DFT results

r2SCAN, for the best-conducting or the mean polarisation run on TmCoGe2 (space group Cmcm) (remark: above a zero of ε1 at 2.14 eV that is too damped to count) finished: lowest plasmon energy for the electric field along the most conductive direction or averaged over directions = 17.03 eV